First-principles data

Q: What does HSE06 give for Mg4Zr3TiO12 in P-1?
A: The mean distance from Zr to its 6 nearest neighbours is 2.089 Å.

Task: estimate the AM05 result for a neutral Ti-on-Ni antisite (site 2 of 3) in TiPt4Ni3Si8 in Pm (32-atom supercell, elemental reference states) (remark: doubtful: it includes the strain energy of another functional's geometry).
Answer: formation energy 0.04 eV

Task: estimate the HSE06 result for a thin (110)-oriented layer of Mg4Ag5Zn (thickness t ≈ 9 Å) (remark: doubtful).
Answer: density of states within about 0.2 eV of the Fermi level 0.310 states/eV per atom

Q: What does vdW-DF give for FeIr3Rh12 in P4/mmm (remark: doubtful: it includes the strain energy of another functional's geometry)?
A: The formation energy is 0.03 eV per atom.

Task: estimate the GGA-PBEsol result for MnCoPd2Ni8 in I4mm.
Answer: volume 11.3 Å³ per atom

Q: What does MS-PBEl give for Cd at the Ag position (site 1 of 3) in Ag2SnSe3 in Fdd2 (1 out of 8) (remark: doubtful: it includes the strain energy of another functional's geometry)?
A: The substitution energy is -0.39 eV.

Task: estimate the SevenNet-l3i5 (machine-learned potential) result for a neutral Ir monovacancy in CaIr2In7 in I4/mmm (30-atom supercell, elemental reference states).
Answer: formation energy 0.60 eV

Q: What does PET-OMat-S (machine-learned potential) give for Mg4Hf4Cu3AgZn4 in P-43m?
A: The shear modulus (Hill average) is 47.83 GPa, the Young's modulus (Hill average) is 122.6 GPa, the highest zone-centre vibration of the computed cell is 274.3 cm⁻¹, the energy of mixing from MgHfCuZn and MgHfAgZn in the F-43m structure is 1.379 meV/atom, the Poisson's ratio (Hill average) is 0.282 and the longitudinal speed of sound in a polycrystal is 4.343 km/s.

Task: estimate the GGA-PBEsol result for the (001) face of BaAs2P in C2/m (t_film = 9.0 Å).
Answer: electron affinity 2.26 eV

Task: estimate the r²SCAN result for In at the Co position in CoGa2S4 in I-4 (20% In doping).
Answer: lattice constant a 5.328 Å, lattice constant c 10.38 Å, mean distance from the doped site to its 4 nearest neighbours 2.472 Å and change in volume per atom 1.843 %

Task: estimate the LDA result for the (001) surface of Cr2AgS4 in C2/m (10.5 Å film) (remark: doubtful: it includes the strain energy of another functional's geometry).
Answer: surface energy 0.92 J/m²

Q: What does r²SCAN give for a neutral Cl-on-N antisite in Li6NCl3 in P-3m1 (40 atoms/cell) (remark: doubtful: the moment doesn't fit the electron count, so bands are partly filled on this k-mesh)?
A: The theoretical widest gap near the Fermi level is 2.325 eV and the theoretical gap between filled and empty levels is 0.000 eV.

Task: estimate the GGA-PBEsol result for a neutral S-on-Cd antisite (next to 1 S and 3 Se) in Cd5ZnS2Se4 in P31m (36-atom supercell, elemental reference states).
Answer: formation energy 3.29 eV

Task: estimate the rev-vdW-DF2 result for a nanosheet of Hf3Ti2Se8Te2 in Cm (number of layers: 2).
Answer: density of states within about 0.2 eV of the Fermi level 0.229 states/eV per atom

Task: estimate the r²SCAN result for BaZn6Si2 in P4/mmm.
Answer: density of states within about 0.4 eV of the Fermi level 0.252 states/eV per atom

Task: estimate the HSE06 result for the (10-10) surface of YSeF in P63/mmc (3.5 Å film).
Answer: theoretical smallest direct gap 3.033 eV

Q: What does HSE06 give for LiCa2Y3S6 in C2/m?
A: The theoretical band gap is 0.00 eV.

Q: What does GGA-PBEsol give for the (11-20) face of Ga3AlAs3Sb in R3m (t_film = 10.2 Å)?
A: The electron affinity is 4.35 eV.

Task: estimate the SCAN+rVV10 result for a sheet of SnGeSb4Te8 in Pm (1 layer) (remark: doubtful).
Answer: electron affinity 5.07 eV

Task: estimate the LDA result for the (100) face of NaFe2Sb2 in I4/mmm (t_film = 3.5 Å).
Answer: work function 4.35 eV

Q: What does v2-sregTM give for the (100) face of TaPt in Pmma (t_film = 16.1 Å)?
A: The density of states within about 0.2 eV of the Fermi level is 0.671 states/eV per atom.

Q: What does HSE06 give for vanadium at the Cu position in 2H-YCuO2 (1 out of 8)?
A: The theoretical gap between filled and empty levels is 1.288 eV, the net spin moment of the cell is 2 μB and the largest spin moment on one atom is 1.911 μB.

Task: estimate the GGA-PBEsol result for Sc at the Sr position in SrCaZn2Sn2 in P3m1 (1 out of 4).
Answer: substitution energy 0.66 eV

Q: What does r²SCAN give for a neutral Zn monovacancy (site 2 of 5) in Cd2Zn5S6Te in R3m (42 atoms/cell) (remark: doubtful: the moment doesn't fit the electron count, so bands are partly filled on this k-mesh)?
A: The theoretical widest gap near the Fermi level is 1.018 eV and the theoretical gap between filled and empty levels is 0.000 eV.

Q: What does optB86b-vdW give for the (11-20) face of SrPdSb in P-6m2 (t_film = 11.3 Å)?
A: The work function is 4.03 eV.

Task: estimate the PET-OMat-S (machine-learned potential) result for the (110) surface of YZn2Ge2 in Cmcm (7.8 Å film).
Answer: surface energy 0.98 J/m²

Task: estimate the r²SCAN result for a neutral O monovacancy (3-fold site) in a sheet of AgSeO3 (20 atoms/cell) (remark: doubtful).
Answer: work function 6.04 eV

Q: What does r²SCAN give for the (11-20) surface of In2PAs in P-6m2 (3.9 Å film)?
A: The surface energy is 0.30 J/m².

Q: What does GGA-PBEsol give for AgCuZn2 in I-4m2?
A: The elastic constant C13 is 95.72 GPa, the elastic constant C33 is 162.1 GPa, the elastic constant C44 is 56.67 GPa and the Poisson's ratio (Hill average) is 0.398.

Q: What does r²SCAN give for the (110) face of ZrMnRh2 in Fm-3m (t_film = 4.4 Å)?
A: The magnetic moment is 1.15 μB per atom.

Task: estimate the r²SCAN result for the (100) face of HfTiNb2Ge2 in I4mm (t_film = 3.8 Å).
Answer: surface energy 2.22 J/m²

Task: estimate the GGA-PBEsol result for AsTeS2 in P1.
Answer: theoretical widest gap near the Fermi level 0.677 eV and theoretical gap between filled and empty levels 0.677 eV